Calculated properties

## MgZn₇O₈ (No. 6), under uniaxial strain of -0.8% in the [010] direction
PBE results
atomic volume: 12.3 Å^3/atom

## Zn₄S₃Se (No. 6)
PBEsol results
unit-cell parameter a: 6.292 Å
b-axis lattice constant: 3.832 Å
lattice parameter c: 6.639 Å
ρ: 4.530 g cm⁻³
mean nearest-neighbour distance: 2.332 Å
conventional-cell β: 90.02 degrees

## PbGeCSi (No. 156)
PBEsol results
E_f: 0.67 eV atom⁻¹

## YLuSi₂O₇ (No. 5), under uniaxial strain of +1.6% in the [001] direction
r2SCAN results
unit-cell parameter a: 6.803 Å
b-axis lattice constant: 8.854 Å
lattice parameter c: 4.808 Å
ρ: 5.063 g cm⁻³
mean nearest-neighbour distance: 1.739 Å
shortest Y nearest-neighbour distance: 2.237 Å